Simulation summary

We ran rVV10 on orthorhombic C₆H₁₃ClN₂ (space group Cmc2₁, #36) (at 2 GPa) (remark: doubtful: two programs disagree under rVV10) and found that its orientationally averaged effective hole mass (harmonic average) is 5.210 m_0. When rocksaline WMgN₂ (+1% biaxial strain in the (0001) plane) is calculated with DFT (PBEsol), the orientationally averaged effective hole mass (harmonic average) is 0.355 m_0, the E_strained − E_unstrained is 3.972 meV atom⁻¹ and the ⟨σ_∥⟩ (tension positive) is 7.167 GPa. When triclinic SiH₃F₂NOS (space group P1̄, #2) (at 0.5 GPa) is calculated with rVV10 (remark: doubtful), the orientationally averaged effective hole mass (harmonic average) is 5.145 m_0. When orthorhombic Ga₂Tl₂Se₃S (space group Fmm2, #42) is calculated with DFT (PBEsol), the orientationally averaged effective hole mass (harmonic average) is 0.492 m_0. When tetragonal HfZr₃Sr₄O₁₂ (space group P4/mmm, #123) (at 2 GPa) is calculated with mBJ, the orientationally averaged effective hole mass (harmonic average) is 1.536 m_0. When monoclinic SiIBr₂ (space group C2/m, #12) is calculated with TASK, the orientationally averaged effective hole mass (harmonic average) is 1.893 m_0. When tetragonal Al₂ScLaO₆ (space group P4/mmm, #123) (+1.5% shear strain between [100] and [001]) is calculated with DFT-LDA, the orientationally averaged effective hole mass (harmonic average) is 0.745 m_0. When monoclinic CH₄N₂S (space group P2₁/c, #14) is calculated with vdW-DF-C09, the orientationally averaged effective hole mass (harmonic average) is 2.931 m_0. We ran rVV10 on C4I2F6Te (space group C2/c) (remark: doubtful) and found that its orientationally averaged effective hole mass (harmonic average) is 4.015 m_0. We ran DFT (PBEsol) on changchengite (BiIrS) (-2.4% uniaxial strain along [001]) (remark: doubtful) and found that its orientationally averaged effective hole mass (harmonic average) is 0.396 m_0. When Rb2TeCl4Br2 (space group I4/mmm) is calculated with DFT (PBEsol), the orientationally averaged effective hole mass (harmonic average) is 1.259 m_0. When monoclinic BiSr₄Br₅ (space group C2/m, #12) is calculated with BLYP, the orientationally averaged effective hole mass (harmonic average) is 0.552 m_0. When monoclinic C₅FeS₅ (space group C2/c, #15) (at 2 GPa) is calculated with r²SCAN+rVV10, the orientationally averaged effective hole mass (harmonic average) is 1.584 m_0. We ran rVV10 on monoclinic C₁₄H₂₄Si₂ (space group C2/m, #12) (remark: doubtful) and found that its orientationally averaged effective hole mass (harmonic average) is 2.766 m_0. When monoclinic PbMg₃SrN₄ (space group Cm, #8) is calculated with LAK (remark: doubtful), the orientationally averaged effective hole mass (harmonic average) is 1.016 m_0. We ran mBJ on rhombohedral MoAsF₆ (space group R3̄, #148) and found that its orientationally averaged effective hole mass (harmonic average) is 3.056 m_0 and its largest on-site spin moment is 2.674 Bohr magnetons. When tetragonal MnBeO₂ (space group I4̄2d, #122) is calculated with TM (remark: not the ground state; doubtful), the orientationally averaged effective hole mass (harmonic average) is 2.659 m_0. When Ga2S3 (space group I41md) (+2% uniaxial strain along [001]) is calculated with PBEsol+D3, the orientationally averaged effective hole mass (harmonic average) is 0.678 m_0. We ran DFT (PBEsol) on hexagonal AsSeF (space group P6₃mc, #186) and found that its orientationally averaged effective hole mass (harmonic average) is 1.042 m_0, its Voigt–Reuss–Hill shear modulus is 15.94 GPa, its Hill Young's modulus E_H is 40.13 GPa, its C11 is 110.8 GPa and its C12 is 29.56 GPa. We ran r²SCAN+D3(BJ) on monoclinic NbOBrI₂ (space group C2/m, #12) (+1% biaxial strain in the (010) plane, other dimensions held) and found that its orientationally averaged effective hole mass (harmonic average) is 1.094 m_0, its E_strained − E_unstrained is 0.408 meV atom⁻¹ and its ⟨σ_∥⟩ (tension positive) is 0.313 GPa. When Cs2LaYO4 (space group P2/m) is calculated with SCAN+rVV10, the orientationally averaged effective hole mass (harmonic average) is 1.079 m_0 and the median optical transition energy is 9.472 eV. We ran DFT (PBEsol) on tetragonal In₂CaTe₄ (space group I422, #97) and found that its orientationally averaged effective hole mass (harmonic average) is 0.233 m_0. We ran DFT (r2SCAN) on MgLa2GeO6 (space group R-3) (remark: doubtful) and found that its orientationally averaged effective hole mass (harmonic average) is 1.681 m_0. When tetragonal SnHfO₄ (space group P4̄m2, #115) (at 9 GPa) is calculated with DFT (PBEsol), the orientationally averaged effective hole mass (harmonic average) is 1.460 m_0. When coesite (SiO₂) (space group C2/c, #15) (+0.8% biaxial strain in the (010) plane) is calculated with DFT (r2SCAN), the orientationally averaged effective hole mass (harmonic average) is 3.699 m_0, the E_strained − E_unstrained is 0.889 meV atom⁻¹ and the ⟨σ_∥⟩ (tension positive) is 1.994 GPa. When orthorhombic Al₃In₂PAs₄ (space group Imm2, #44) is calculated with WC, the orientationally averaged effective hole mass (harmonic average) is 0.168 m_0. We ran DFT-LDA on monoclinic CaSrBa₂S₄ (space group P2/m, #10) and found that its orientationally averaged effective hole mass (harmonic average) is 0.537 m_0. When rhombohedral SnLa₂BaO₆ (space group R3̄, #148) is calculated with SCAN, the orientationally averaged effective hole mass (harmonic average) is 1.140 m_0. We ran DFT (PBEsol) on cubic SnTl₂Cl₆ (space group Fm3̄m, #225) (+1.5% biaxial strain in the (001) plane, other dimensions held) (remark: doubtful) and found that its orientationally averaged effective hole mass (harmonic average) is 1.506 m_0. We ran SOGGA11 on triclinic C₈H₁₄O₄ (space group P1, #1) (remark: doubtful) and found that its orientationally averaged effective hole mass (harmonic average) is 6.750 m_0. We ran DFT (r2SCAN) on tetragonal Pb₂AgLiTe₂F₂ (space group P4̄m2, #115) (remark: doubtful) and found that its orientationally averaged effective hole mass (harmonic average) is 0.420 m_0. When O (space group C2/m) (at 1.5 GPa) is calculated with rev-vdW-DF2 (remark: doubtful), the orientationally averaged effective hole mass (harmonic average) is 1.625 m_0.